amorphous Ga2O3, O atom (bonded to 3 Ga; 3.71 Å from the defect) at an O vacancy holding one H (charge +1; as H on metal; the missing O was bonded to 3 Ga; nearest metals Ga at 1.8 Å, Ga at 2.1 Å, Ga at 2.4 Å, Ga at 3.2 Å and Ga at 3.5 Å) by LAK on r²SCAN geometries (remark: such values missed their lab check; a learned potential made the glass) → quadrupole coupling C_Q of ¹⁷O 4.97 MHz
the reaction N2H4* → NH2NH* + H* on Mo(110) precovered with 2.3 (EtCp) per nm², 1.75 nm² cell by harmonic transition-state theory on RPBE//rev-vdW-DF2 (remark: any barrier to entering the layer is left out) → log10 of the reaction probability per collision from the gas (300 °C, if the layer doesn't block it) -11.0
gallium(III) arsenide, Au_Ga, q = -2 by r²SCAN + T-matrix (remark: not checked against measurements; the defect's scattering is probably a little low; a charged defect's resonance can depend on the cell's size) → lowest resonant phonon-scattering frequency (sharp or broad, from the scattering phase shifts) 1.2 THz
the aqueous cleavage of the Si-N bond of Si(OSiH3)2(NH2)-NHSiH3 (a cluster model of silicon oxynitride) by H3PO4 with H3O⁺, 3 further explicit waters, etchant at 1 mol/L, its parts already together, associative path by ωB97M-V/C-PCM//B3LYP-D4 (remark: this method missed its lab check; the change with temperature is unreliable; probably overstates the barrier, as another protonated group would leave first; ωB97M-V's Si-N barriers are far below those from measured etch rates) → log10 of the Eyring rate per bond in s⁻¹ (80 °C, 1 mol/L of preassociated etchant) 9.8, log10 of the Eyring rate per bond in s⁻¹ (160 °C, 1 mol/L of preassociated etchant) 9.5
Cu(P(CH3)3)(acac) adsorbed on Al-terminated θ-CuAl2(001) precovered with 2.7 CH3CH(CH2)CH3 per nm², 1.83 nm² cell, acac: acetylacetonate by r²SCAN+rVV10//rev-vdW-DF2 (remark: the same calculation in rev-vdW-DF2 missed its lab check on clean surfaces; the surface itself rearranges; a bond is so stretched that an adsorbate may be little more than its pieces; the layer rearranges into a higher form than its reference, and a lower one may exist; an adsorbed state may be short-lived; it may split as it lands; the search may have missed a lower arrangement of the layer) → adsorption energy (negative if bound) -4.19 eV, change in adsorption energy from the clean surface (positive if weaker) -0.22 eV
distorted form of the adsorbate-free c-TaN(100) surface, Cl atom (bonded to Ta of the surface; one of 2 alike) of reacted SOCl2 (split into OS (on Ta) and 2 × Cl (on Ta)), surface coverage 0.65 nm⁻² by r²SCAN on r²SCAN+rVV10 geometries (remark: the thin slab distorts; the surface is metastable, as it has a lower form; other products may be lower) → Bader charge of Cl (ground state) -0.64 e, Bader charge of Cl (with the core hole, counting its charge) 0.01 e, adsorbate's gain of Bader electrons with the core hole (which overstates the charge transfer) 0.43
GaN(101̄0) from a bare start, with 4.1 N per nm² substituted, each by 3 F, 0.99 nm² surface cell by r²SCAN+rVV10 → mean Bader charge before the modification (lifted surface Ga bonded to 3 F of the added atoms) 1.55 e, mean Bader charge after the modification (lifted surface Ga bonded to 3 F of the added atoms) 2.01 e
(2×1)-reconstructed Si(100) surface with each dimer atom capped by one F, C atom (in CO2; bonded to 2 O, and to Si of the surface) of reacted CO2 (inserted into a surface Si-Si bond), surface coverage 0.85 nm⁻² by r²SCAN ΔSCF on r²SCAN+rVV10 geometries (remark: other products may be lower; less sure, as electrons probably drifted into a level that the hole pulls down) → core-level C 1s binding energy (from the vacuum level of the adsorbate-free surface, calibrated to one measured line) 293.65 eV